Simulation summary

Compound & Case & Functional & Remark & E$_{mix}$ (reference: Sn$_2$NBr and Ge$_2$NBr sheets of the same type) [meV per atom] \\
\hline
SnGeNBr & ultrathin sheet & SCAN & doubtful: it includes the strain energy of another functional's geometry & 7.265 \\